DFT results

crystal  space group  system  functional  remark  conduction band minimum below the vacuum level [eV]  experiment
TiO2  Pnma  (001) surface, 9.1 Å film  DFT-HSE06  -  3.7  TiO2 (phase not stated): electron affinity 4.1 eV (from conduction band minimum versus vacuum)
BP  -  Al(B) center in a sheet, 1 in 16  DFT-PBE  -  4.1  -
trigonal ordered GaP0.5As0.5  P3m1  (11-20) facet, 7.8 Å film  PBE+D4  -  3.7  -
Cd2SnO4  -  (010) film, about 10 Å thick  SCAN  -  5.1  -
trigonal ordered Sn0.75Ge0.25Se2  P-3m1  freestanding sheet, 2 layers  HSEsol  -  5.5  -
monoclinic PtSSe  C2/m  freestanding sheet, 1 layer  DFT (LDA)  -  4.7  -
trigonal SnPb3C2Ge2  P3m1  (11-20) facet, 4.1 Å film  DFT-PBE  -  4.0  -
trigonal GaAl2AsSb2  P3m1  (11-20) facet, 4.3 Å film  revPBE  -  3.5  -
elpasolite Rb2NaCoF6  -  (110) facet, 6.1 Å film  DFT-PBE  -  5.3  -
tetragonal ordered Ge0.5Si0.5O2  P-42_1m  (100) facet, 6.5 Å film  DFT-PBE  -  5.4  -
hexagonal Li3Sb  P63/mmc  (0001) surface, 4.2 Å film  RPBE+D3  -  1.7  Li3Sb (hexagonal, P63/mmc): electron affinity 2.9 eV (n-type photocathode)
rhombohedral InGaAsSb  R3m  (11-20) facet, 6.6 Å film  DFT (LDA)  -  4.7  -
rhombohedral Sc2SeTe2  R-3m  freestanding sheet, 1 layer  rev-vdW-DF2  -  5.1  -
BiSbSe2Te  -  freestanding sheet  WC  -  4.8  -
orthorhombic Cd2Hg3SeTe4  Imm2  (100) facet, 9.1 Å film  DFT-HSE06  -  4.0  -
3R-WS2  R3m  sheet, 2 layers  DFT-PBE  doubtful  3.8  -